Simulation summary

When gaseous NCO⁻ (singlet, anion of: the neutral radical of the isocyanato ligand) is calculated with ωB97X-D3(BJ), the C–N distance is 1.185 Å, the C–O distance is 1.226 Å and the angle subtended at C by N and O is 180 degrees.